Calculated properties

Q: What does PBEsol give for a sheet of GeSnSe4 (on the lattice of HfSnSe4)?
A: The mean NN distance is 2.619 angstrom, the thickness d from the bottommost to the topmost atom is 3.079 angstrom and the mean bond length between the Ge site and its 6 nearest neighbours is 2.602 angstrom.

Q: What does PBEsol give for ordered Ga0.2Al0.8As [R3m] (on the lattice of GaAl4P5)?
A: The mean NN distance is 2.365 angstrom and the mean bond length between the As site and its 4 nearest neighbours is 2.366 angstrom.

Task: estimate the PBEsol result for a sheet of NbWSe4 (on the lattice of NbWS4).
Answer: mean NN distance 2.527 angstrom, thickness d from the bottommost to the topmost atom 3.534 angstrom and mean bond length between the Se site and its 3 nearest neighbours 2.542 angstrom

Q: What does PBEsol give for a 2D slab of Mg2GeBr6 (on the lattice of Mg2SnBr6)?
A: The mean NN distance is 2.708 angstrom, the thickness d from the bottommost to the topmost atom is 3.038 angstrom and the mean bond length between the Ge site and its 6 nearest neighbours is 2.814 angstrom.

Task: estimate the PBE result for Sn5Si7 [P3m1] (on the lattice of Ge5Si7).
Answer: mean NN distance 2.357 angstrom and mean bond length between the Sn site and its 4 nearest neighbours 2.518 angstrom

Q: What does r2SCAN give for calcium ruthenium trioxide [I4/mcm] (on the lattice of SrRuO3)?
A: The mean NN distance is 2.100 angstrom and the mean bond length between the Ca site and its 12 nearest neighbours is 2.798 angstrom.

Task: estimate the PBE result for CoAgCu2 [C2/m] (+3% biaxial strain in the (001) plane, other dimensions held).
Answer: mean NN distance 2.624 angstrom, shortest Co–X distance (X in the first shell) 2.637 angstrom and maximum first-shell Co–neighbour separation r_max 2.731 angstrom

Q: What does PBE+D3(BJ) give for beta-InSe [P63/mmc] (+1.5% biaxial strain in the (0001) plane, other dimensions held)?
A: The mean NN distance is 2.674 angstrom, the shortest Se–X distance (X in the first shell) is 2.674 angstrom and the maximum first-shell Se–neighbour separation r_max is 2.674 angstrom.

Task: estimate the r2SCAN result for ordered GaP0.375As0.375Sb0.25 [Pm] (+3.6% shear strain between [001] and [010]).
Answer: mean NN distance 2.421 angstrom, shortest Sb–X distance (X in the first shell) 2.558 angstrom and maximum first-shell Sb–neighbour separation r_max 2.623 angstrom

Q: What does rev-vdW-DF2 give for WV3Se6Te2 [P3m1] (on the lattice of WMo3Se6Te2)?
A: The mean NN distance is 2.537 angstrom and the mean bond length between the V site and its 6 nearest neighbours is 2.557 angstrom.

Q: What does PBE+D3(BJ) give for Mo3ReS6Se2 [Cm] (-2.25% biaxial strain in the (100) plane, other dimensions held)?
A: The mean NN distance is 2.403 angstrom, the shortest Re–X distance (X in the first shell) is 2.366 angstrom and the maximum first-shell Re–neighbour separation r_max is 2.537 angstrom.

Q: What does LDA give for a sheet of GeSSe?
A: The mean NN distance is 2.423 angstrom, the thickness d from the bottommost to the topmost atom is 3.029 angstrom, the a-axis length is 3.463 angstrom, the b-axis lattice constant is 5.960 angstrom and the mean bond length between the Ge site and its 6 nearest neighbours is 2.461 angstrom.

Q: What does PBE+D3(BJ) give for ordered Ta0.75Nb0.25S2 [Pmm2] (+1% biaxial strain in the (010) plane, other dimensions held)?
A: The mean NN distance is 2.471 angstrom, the shortest Ta–X distance (X in the first shell) is 2.460 angstrom and the maximum first-shell Ta–neighbour separation r_max is 2.483 angstrom.

Q: What does PBEsol give for GaAlO3 [R32] (+3% shear strain between [11-20] and [1-100])?
A: The mean NN distance is 1.881 angstrom, the shortest O–X distance (X in the first shell) is 1.851 angstrom and the maximum first-shell O–neighbour separation r_max is 2.098 angstrom.

Q: What does PBE give for B2 AuZn [Pm-3m] (+3% shear strain between [001] and [110])?
A: The mean NN distance is 2.721 angstrom, the shortest Au–X distance (X in the first shell) is 2.721 angstrom and the maximum first-shell Au–neighbour separation r_max is 2.799 angstrom.

Q: What does r2SCAN give for ZrSnS4 [Cmmm] (on the lattice of ZrSnSe4)?
A: The mean NN distance is 2.599 angstrom and the mean bond length between the S site and its 3 nearest neighbours is 2.682 angstrom.

Q: What does PBEsol give for ZrHf3O8 [C222] (+2% biaxial strain in the (010) plane, other dimensions held)?
A: The mean NN distance is 2.087 angstrom, the shortest O–X distance (X in the first shell) is 2.082 angstrom and the maximum first-shell O–neighbour separation r_max is 2.147 angstrom.

Task: estimate the PBE result for a sheet of Bi2As2Se3TeS2 (on the lattice of Bi2Sb2Se3TeS2).
Answer: mean NN distance 2.677 angstrom, thickness d from the bottommost to the topmost atom 6.932 angstrom and mean bond length between the As site and its 6 nearest neighbours 2.809 angstrom

Q: What does PBEsol give for LaH2F [P6/mmm] (+1.6% uniaxial strain along [11-20], other dimensions held)?
A: The mean NN distance is 2.338 angstrom, the shortest La–X distance (X in the first shell) is 2.305 angstrom and the maximum first-shell La–neighbour separation r_max is 2.413 angstrom.

Q: What does PBEsol give for Sc6GaN7 [Immm] (+1% biaxial strain in the (001) plane, other dimensions held)?
A: The mean NN distance is 2.219 angstrom, the shortest Ga–X distance (X in the first shell) is 2.185 angstrom and the maximum first-shell Ga–neighbour separation r_max is 2.256 angstrom.

Task: estimate the PBE result for wurtzite mercuric sulfide (-3.6% uniaxial strain along [11-20], other dimensions held).
Answer: mean NN distance 2.566 angstrom, shortest S–X distance (X in the first shell) 2.566 angstrom and maximum first-shell S–neighbour separation r_max 2.572 angstrom

Q: What does PBE give for Bi2Se3O10 [C2/c] (-3.6% biaxial strain in the (001) plane, other dimensions held)?
A: The mean NN distance is 1.790 angstrom, the shortest Bi–X distance (X in the first shell) is 2.270 angstrom and the maximum first-shell Bi–neighbour separation r_max is 2.287 angstrom.

Q: What does r2SCAN give for Au9InSn2 [P2] (+3.6% biaxial strain in the (001) plane, other dimensions held)?
A: The mean NN distance is 2.899 angstrom, the shortest In–X distance (X in the first shell) is 2.926 angstrom and the maximum first-shell In–neighbour separation r_max is 3.272 angstrom.

Task: estimate the PBEsol result for ordered NbSe0.5S0.5 [P-6m2] (on the lattice of V2SeS).
Answer: mean NN distance 2.395 angstrom and mean bond length between the Nb site and its 6 nearest neighbours 2.422 angstrom